First-principles data

nickel diphosphide (Pnnm), spin-orbit: if heavy by DFT (r2SCAN) → r2SCAN square-wire resistivity ρ (w = 8 nm, T = 300 K, any SOC correction included) 46.3 uOhm cm
Nb2Mo (I4/mmm), spin-orbit: if heavy by DFT (r2SCAN) → r2SCAN square-wire resistivity ρ (w = 8 nm, T = 300 K, any SOC correction included) 16.8 uOhm cm
NaCaCu2H6 (P4/mmm) by DFT (r2SCAN) → r2SCAN square-wire resistivity ρ (w = 8 nm, T = 300 K, any SOC correction included) 21.0 uOhm cm, Drude relaxation time at 300 K (r2SCAN, with any spin-orbit correction) 21.5 fs, Ziman resistivity ρe-ph at T = 77 K (r²SCAN plus SOC correction, if any) 0.47 uOhm cm, bare plasma frequency from the r2SCAN functional, after any correction for spin-orbit effects 4.84 eV, phonon-limited temperature coefficient of resistivity α (300 K) 0.729 % per K, ρ_max/ρ_min over directions (r2SCAN, SOC-corrected where applicable) 1.13
CaCoB4 (Cmmm), spin-orbit: if heavy by DFT (r2SCAN) → r2SCAN square-wire resistivity ρ (w = 8 nm, T = 300 K, any SOC correction included) 39.5 uOhm cm